{"formula": "CuIn3La3Rh2", "sg": "P31m", "case": "neutral In_La defect, 27-atom host supercell", "xc": "DFT-r2SCAN", "density of electronic states g(E) within roughly 0.4 eV on either side of the Fermi level [states/eV per atom]": 0.589}
{"formula": "In4Pd2Sc3", "sg": "P-6", "case": "neutral Sc_Pd defect (next to 3 In and 6 Sc), 27-atom host supercell", "xc": "HSEsol", "density of electronic states g(E) within roughly 0.4 eV on either side of the Fermi level [states/eV per atom]": 0.373}